Sc2Ru5B4 in Pbam / r2SCAN / permittivity at 633 nm (ε1) 21 / permittivity at 633 nm (ε2) 18